DFT results

Within DFT-r2SCAN, Ti at the Σ5 (310)[001] symmetric tilt grain boundary in fcc Ir (1.07 solute atoms per nm²) (remark: this method missed its lab check) is found to have a strongest-binding-site segregation energy, relative to the most stable site in bulk Ir (negative if bound) of -0.24 eV.